* free pair of neutral aluminum and platinum atoms, lowest electronic state found, head-on collision, by centre-of-mass energy: scalar-relativistic r²SCAN (remark: not checked against measurements) minimum interatomic separation R_min in a collision at 300 eV 0.796 angstrom, minimum interatomic separation R_min in a collision at 1000 eV 0.564 angstrom, minimum interatomic separation R_min in a collision at 3000 eV 0.3928 angstrom
* clean RuAl(110) surface, surface Ru atom (bonded to 6 Al and 4 Ru, and to N of the adsorbate; 0.1 Å above the adsorbate-free surface's top heavy atom) beside intact adsorbed aniline, coverage 1.00 per nm²: r²SCAN+rVV10 minimum bond distance r_min(Ru–Al) 2.54 angstrom, largest bond length d(Ru–Al) 2.64 angstrom, Ru-Ru bond length (min) 2.96 angstrom, maximum Ru–Ru bond length 3.04 angstrom, r(Ru_surf–N_ads) 2.25 angstrom
* thermal ALD of Rh on Rh(111) using Rh(hfac)(CO)2 followed by HCOOH, doses: 10 Pa for 2 s then 100 Pa for 10 s, with 5 s purges, hfac: hexafluoroacetylacetonate: a mean-field microkinetic model on r²SCAN+rVV10//rev-vdW-DF2 (worse than guessing on published processes) (remark: this model missed its lab check; the model has no sink for the precursor's carbon, so any that stays limits growth; the slab's lower magnetic state isn't used; self-limited growth, with solid C favoured; may be a numerical spike) net growth per cycle (GPC) of Rh at 400 °C 0.17 atoms/nm²
* aqueous-phase [Au(C2O4)(H2O)]−, linear, singlet, ligand bound by 1 carboxyl O; ligand, in any protonation state: oxalate: B3LYP-D4/C-PCM with 12 explicit outer waters Au–O(ligand carboxyl) bond distance (mean) 2.039 angstrom, Au–water bond distance (avg.) 2.057 angstrom, number of solute–outer water hydrogen bonds with the solute as donor 2, hydrogen-bond number NHB (donor: outer waters, acceptor: solute) 5
* CeMg2Si2-type BaPd2As2, r2SCAN structure: LAK + Boltzmann transport with a constant mean free path (remark: the same calculation in r2SCAN missed its lab check) apparent carrier concentration from the magnitude of the mean Hall coefficient at 295 K 4.65 ×10²² cm⁻³, Hall mobility per nanometre of carrier mean free path (T = 295 K) 0.592 cm² V⁻¹ s⁻¹
* gas-phase dissociative electron attachment e⁻ + SiH3(OEt) → SiH3⁻ + OEt: ωB97M-V//ωB97X-D3(BJ) (remark: not checked against measurements; a structure keeps a stray imaginary mode) thermochemical threshold Eth(0 K) 3.23 eV
* CHF3 on an a-HfO2 surface with an OH density of 6.7 nm⁻², coverage 0.84 per nm², intact: r²SCAN+rVV10 (remark: not checked against measurements; one small patch, and a learned potential made the glass) adsorption energy, negative when adsorption is favourable -0.68 eV
* (0001) surface of β-Si3N4 terminated by NH2 (6.0 nm⁻²) and NH (6.0 nm⁻²), etch step (*N)SnF3 + H2O(g) → *NH + SnF3(OH)(g) (H2O breaking the last Sn-N back bond; once the site has reacted with 2 HF; Sn in place of the reacting Si atom; the site also has a dative bond to *NH; the site also has a dative bond to *NH2), 1.50 nm² cell: r²SCAN+rVV10 computed electronic gap of the starting thin slab model, counting surface states 4.09 eV, computed thin-slab band gap including surface states after the reaction step and removal of any gaseous product 3.82 eV
* a-In–Ga–Zn–O with cation ratio In:Ga:Zn = 4:2:3, Ga atom (bonded to 4 O at 1.79 to 1.89 Å), defect-free, quenched sample 1: HSE06 on r²SCAN geometries (remark: such values missed their lab check; a learned potential made the glass) C_Q (e²qQ/h) of ⁷¹Ga 16.4 MHz
* the reaction NH2* + O* → NH* + OH* on Al/Sc-terminated Al3Sc(111): optB88-vdW//rev-vdW-DF2 (remark: not checked against measurements) ΔE of reaction with adsorbates at infinite separation 0.56 eV
* monoclinic (P21/c) Hf0.5Zr0.5O2 with Ba on 3.12% of the cation sites and compensating vacancies on 1.56% of the O sites, clamped to the polar phase's (111) plane at +2% biaxial strain, in its own lowest orientation, one quasi-random Zr16Hf15BaO63 cell: r²SCAN+rVV10 (remark: not checked against measurements) mean static relative permittivity at constant strain 19.9, static ε^S33 in the film frame, long axis at ~55° and twofold axis at ~55° to the film normal, normal within the obtuse monoclinic angle 21.1, ⟨ε∞⟩ 4.86, ε_min^S (static, smallest principal value) 16.9, median principal value of the static relative permittivity tensor, constant strain 21.2, maximum principal static dielectric constant, strain-clamped 21.7
* 4H-SiC (P63mc), B on Si's site next to B on Si's site, in its lowest form at each charge: DD-r²SCAN (remark: not checked against measurements) relaxation volume in charge state -1 with the Fermi level at the valence band maximum -9.8 Å3, ΔV_rel (q = -1, EF = EC) -10.3 Å3, slope of defect formation energy vs. (001) biaxial tensile strain, charge state -1, Fermi level at VBM 277 meV/%, strain derivative of the defect formation energy for uniaxial stress along [100] (tensile strain positive), charge state -1, EF at the VBM, minimum over defect orientations 82 meV/%, formation energy change per unit tensile strain under [100] uniaxial stress, highest value over orientations, q = -1, EF at the valence band maximum 151 meV/%
* elementary step C2H5* + * → C2H4* + H* on Cu(111): optB88-vdW//rev-vdW-DF2 (remark: not checked against measurements) ΔE of reaction with adsorbates at infinite separation 0.12 eV
* wurtzite-structure ZnO containing 4.17 at.% lithium and 4.17 at.% aluminum relative to total cations, stress-free, one quasi-random Zn44Li2Al2O48 cell: r²SCAN+rVV10 CN_eff(O) 3.9, mean bond distance of O to its bonded neighbours 1.953 angstrom
* electron-induced loss of a singly charged chlorine cation from gas-phase BCl(NH3) leaving neutral B(NH3) and 2 free electrons: ωB97M-V//ωB97X-D3(BJ) (remark: not checked against measurements) thermochemical threshold Eth(0 K) 17.99 eV
* an isolated pair of neutral He and Ru atoms, lowest electronic state found, relative to the separate atoms: scalar-relativistic ωB97M-V (remark: not checked against measurements) pair potential V(r) at r = 0.3 Å 788.9 eV, pair potential V(r) at r = 0.35 Å 554.2 eV, pair potential V(r) at r = 0.4 Å 393.9 eV, pair potential V(r) at r = 0.45 Å 283.5 eV, pair potential V(r) at r = 0.5 Å 206.9 eV, pair potential V(r) at r = 0.6 Å 115.2 eV